DFT-PBEsol gives KAcSeTe [R3m] a lowest optical phonon frequency at Γ (imaginary shown as negative) of 80.60 1/cm. DFT-PBEsol predicts that Sn3Pt7 [#12] has a lowest optical phonon frequency at Γ (imaginary shown as negative) of 42.18 1/cm. EAM (force field) predicts that Co2AgAl [P-6m2] has a lowest optical phonon frequency at Γ (imaginary shown as negative) of 79.27 1/cm. DFT-PBEsol predicts that NbNaK2O4 [#82] has a lowest optical phonon frequency at Γ (imaginary shown as negative) of 84.75 1/cm. PET-OMat-S (machine-learned potential) gives Pd5V [#65] a lowest optical phonon frequency at Γ (imaginary shown as negative) of 113.4 1/cm. EAM (force field) predicts that NiPt2Fe3 [#123] has a lowest optical phonon frequency at Γ (imaginary shown as negative) of 69.29 1/cm. DFT-PBEsol predicts that RbCoBiCl6 [P312] (remark: doubtful: two programs disagree under PBEsol) has a lowest optical phonon frequency at Γ (imaginary shown as negative) of -193.7 1/cm. DFT-PBEsol gives CuMgCa [#57] a lowest optical phonon frequency at Γ (imaginary shown as negative) of 39.23 1/cm.